WC predicts that LaCo2NiCu2 in Cccm (remark: doubtful: it includes the strain energy of another functional's geometry) has a ΔE_mix vs. P6/mmm LaNi3Cu2 and P6/mmm LaCo3Cu2 of 36.39 meV/atom.